Computed values

cubic ruthenium monosilicide in Pm$\bar{3}$m, cubic, vacancy-assisted Pt migration, on Si's site, paired with a vacancy of Si
functional: optB86b-vdW on r2SCAN geometries
remark: the same calculation in r2SCAN missed its lab check; an upper bound
extrinsic diffusion activation energy (fixed vacancy concentration): 2.41 eV

trigonal Al$_{3}$Ni$_{2}$ in P$\bar{3}$m1, trigonal, vacancy-assisted Ir migration, on Al's site, paired with a vacancy of Al
functional: RPBE on r2SCAN geometries
remark: the same calculation in r2SCAN missed its lab check
extrinsic diffusion activation energy (fixed vacancy concentration): 1.00 eV